Simulation summary

- diffusion of the pair of substitutional B and a vacancy on Si sites along the (112)[1-10] symmetric tilt grain boundary in C11b WSi2: DFT (r2SCAN) (remark: not checked against measurements) point-defect segregation energy from bulk WSi₂ (negative if exothermic) -3.12 eV